When Hf3RhCu2Al3 (space group P-62m) is calculated with DFT-r2SCAN, the colour CIELAB (L*) is 75, the colour CIELAB (a*) is 2, the colour CIELAB (b*) is 4 and the colour CIELAB (C*) is 4.

When AlPt₁₂Sn₃ (space group P4/mmm) is calculated with DFT-r2SCAN, the colour CIELAB (L*) is 83, the colour CIELAB (a*) is -2, the colour CIELAB (b*) is 1 and the colour CIELAB (C*) is 2.

When PtTe₆Ti₃ (space group R-3) is calculated with DFT-r2SCAN, the colour CIELAB (L*) is 71, the colour CIELAB (a*) is -1, the colour CIELAB (b*) is 1 and the colour CIELAB (C*) is 2.

When Ba₅Rh₃ (space group P6₃/mcm) is calculated with DFT-r2SCAN, the colour CIELAB (L*) is 76, the colour CIELAB (a*) is 0.00, the colour CIELAB (b*) is 1 and the colour CIELAB (C*) is 1.